Simulation summary

| formula | symmetry | case | functional | remark | result |
|---|---|---|---|---|---|
| 4H-silicon carbide | P6_3mc | complex formed by chlorine incorporated on the carbon sublattice and vanadium incorporated on the silicon sublattice, on the quasi-cubic site of C and the quasi-cubic site of Si, net spin 2 μB at charge +2 and 3 μB at charge +1 | HISS | the spin is unsure; such barriers missed their lab check, and real ones can be far lower | hole capture barrier from Marcus theory (initial charge state +1) 1.67 eV |
| interstitial F in amorphous In-Ga oxide (In:Ga = 3:1) | - | mean over 3 sites with 2 In + 1 Ga around the defect's anion | HSE06 | a learned potential made the glass; not checked against measurements; a lower hop is often missed; one hop doesn't show how mobile it is | lowest single-hop migration barrier of F, charge -1 0.72 eV |
| amorphous In-Ga oxide (In:Ga = 1:2) | - | Ga atom (bonded to 4 O; 3.25 Å from the defect) at an O vacancy holding one H (charge +1; as H on metal; the missing O was bonded to 3 Ga; nearest metals Ga at 1.9 Å, Ga at 2.3 Å, Ga at 2.7 Å, Ga at 2.9 Å and Ga at 2.9 Å) | r2SCAN | not checked against measurements; a learned potential made the glass; without the cell's charged background, about 0.2 eV higher per unit of positive charge; with the core hole its sign may differ | Ga 1s BE shift (initial state only) vs. mean Ga BE of the defect-free film -0.33 eV; initial-state Ga 1s core-level binding energy shift relative to the same atom in the defect-free structure 0.03 eV |
| V-doped 4H-SiC (P6₃mc, 1.3×10²¹ cm⁻³, 2.78% of C sites substituted) | - | periodic dopant array (neutral), hexagonal site, first shell 4 Si, lattice not relaxed for doping (undoped r2SCAN), Cs point group at the site, without SOC | LAK on r²SCAN geometries | not checked against measurements; another form is close in energy, and other methods may prefer it | calculated energy centroid of the third-lowest spin-majority defect band in the gap relative to the valence-band edge 1.58 eV; calculated bottom of the third-lowest majority-spin impurity band in the gap (above the valence band edge) 1.32 eV; calculated top of the third-lowest majority-spin impurity band in the gap (above the valence band edge) 1.72 eV; electron filling of the third-lowest in-gap impurity band in the majority-spin channel 100 %; share on V of the third-lowest majority-spin impurity band in the gap 69 %; share on V's neighbors of the third-lowest majority-spin impurity band in the gap 9 % |
| GaAl3P4 | P-43m | cobalt in an interstitial position, atomically ordered alloy | r2SCAN | a lower state may be missing | number of unpaired spins in charge state +1 2; number of unpaired spins in charge state 0 1; number of unpaired spins in charge state -1 0.0; Co local moment for q = +1 (PAW sphere) 1.77 Bohr magnetons; Co local moment for q = 0 (PAW sphere) 1.10 Bohr magnetons |
| clean Si(001)-2×1 | - | band of the Sn-B stretch of BH2 bonded to Si and Sn (one mode per cell) at the reacting site after the step BH3(g) → BH2* + H* (at the two atoms of one dimer (bare Si and bare Sn)), 2.4 nm² cell | PBEsol | not checked against measurements; the product may have lower forms | absolute IR intensity A per cell (E-field perpendicular to the surface) 0.5 km/mol |
| ferroelectric Pca2_1 HfO2(001) film sandwiched between Ru(0001) electrodes under short-circuit conditions | - | 8 cation planes thick, hcp Ru strained to fit the film, abrupt single-domain model, polarization counted from cubic fluorite, polarized from bottom to top, with one O moved from the film's outermost layer into the electrode at the bottom interface, one per 79 Å², neutral cell, planes counted from the interface that the polarization points away from | r²SCAN+rVV10 | not checked against measurements; the electrode is strained by up to 6.4%; the moved atom left the layer that it was put in | layer-resolved density of states at EF for cation layer 1 0.068 per eV per cation; layer-resolved density of states at EF for cation layer 2 0.0038 per eV per cation; layer-resolved density of states at EF for cation layer 3 0.00025 per eV per cation; layer-resolved density of states at EF for cation layer 4 2e-05 per eV per cation; layer-resolved density of states at EF for cation layer 5 4.9e-05 per eV per cation; layer-resolved density of states at EF for cation layer 6 0.00052 per eV per cation |
| baddeleyite-type hafnia | - | silicon-silicon pair (Si_Hf–Si_Hf), net spin moment: 0 μB for charge -2, 1 μB for charge -3, metastable defect configuration for charge -2 | DD-r²SCAN | a lower electronic state was found; one charge is never the lowest (negative U); the pair isn't bound at some charges; other motions may carry the capture; one vibration describes it poorly; the host also self-traps holes; from an extrapolated curve; such barriers missed their lab check, and real ones can be far lower | hole capture barrier from Marcus theory (initial charge state -3) 0.98 eV |
| OH-terminated α-Al2O3(0001) with terminal and bridging OH densities of 5.1 and 5.1 nm⁻², respectively | - | C atom (in C9H24HfN3; bonded to 3 H and C; one of 3 alike) of the adsorbed product of the step O-H* + Hf(NEtMe)4 → O-Hf(NEtMe)3* + HNEtMe, surface coverage 0.73 nm⁻² | r²SCAN+rVV10 | the product may have lower forms | C–H bond length 1.09 Å; carbon–carbon bond length 1.52 Å; height z (z = 0 at the top heavy atom of the adsorbate-free surface) 3.7 Å |
| VSi2 | P6222 | interstitial N, most stable site, N next to 2 Si and 3 V | r2SCAN | - | minimum N-Si distance 1.71 Å; minimum N-V distance 1.87 Å; N offset from the nearest ideal Si position 1.39 Å |
| amorphous In-Ga-Zn oxide (In:Ga:Zn = 1:1:4) | - | O atom (of those within 4 Å) whose 1s level changes most at an O vacancy (charge 0) | LAK with a full core hole on r²SCAN geometries | such values missed their lab check; a learned potential made the glass; some sites may ionize in a larger cell; some sites include a lasting rearrangement of the glass | site-matched ΔEc of the O K edge relative to the pristine host, averaged over 3 sites bonded to 1 In, 1 Ga and 2 Zn -0.12 eV; shift of the O K-edge absorption centroid relative to the same atom without the defect, mean over the 5 sites bonded to 4 Zn -0.16 eV |
| CH2NH–H bond-breaking step CH2NH2* → CH2NH* + H* on Al-terminated D023-ZrAl3(110) | - | - | rev-vdW-DF2 | not checked against measurements | energy change of the surface reaction, each species adsorbed on its own 0.26 eV |
| isolated antimony adatom on TiN(111) with NH groups filling all nitrogen sites of the next growth layer | - | - | transition-state theory on r²SCAN+rVV10 | this method missed its lab check on barriers; it has partly or wholly broken a bond of the surface; an idealized termination; the prefactor is assumed, and may be tenfold off | jump rate per path along the easiest diffusion direction at 25 °C 0.044 s⁻¹; jump rate per path along the easiest diffusion direction at 100 °C 39 s⁻¹; jump rate per path along the easiest diffusion direction at 250 °C 94000 s⁻¹; jump rate per path along the easiest diffusion direction at 400 °C 7.6e+06 s⁻¹ |
| amorphous InGaZnO4 (cooled at 3 K/ps) | - | O atom (bonded to 1 In, 1 Ga and 1 Zn; 3.14 Å from the defect) at an O vacancy (charge +2; the missing O was bonded to 3 Ga; nearest metals Ga at 1.6 Å, Ga at 2.1 Å, Ga at 2.7 Å, Ga at 2.7 Å and In at 3.2 Å) | LAK on r²SCAN geometries | such values missed their lab check; a learned potential made the glass; includes a lasting rearrangement of the glass | nuclear quadrupole coupling constant C_Q of ¹⁷O 5.12 MHz |
| CHF3 adsorbed on bare Pd(111) | - | coverage 0.95 per nm², intact | r²SCAN+rVV10 | - | minimum non-bonding separation of adsorbate H from surface Pd 2.58 Å; largest change in C-H bond length on adsorption 0.007 Å; largest change in C-F bond length on adsorption -0.007 Å |
| cubic scandia | - | sulfur in an interstitial position, lowest-energy structure on the migration pathway | HSE06 | a rival form or path lies close; not checked against measurements | minimum principal component of the elastic dipole tensor, charge state +2, Fermi level at the valence band maximum (positive for expansion) 14.7 eV; elastic dipole tensor, middle principal component, q = +2, EF at VBM, positive if the defect expands the lattice 17.5 eV; elastic dipole tensor, max. principal value (q = +2, EF at VBM, > 0 for expansion) 21.7 eV |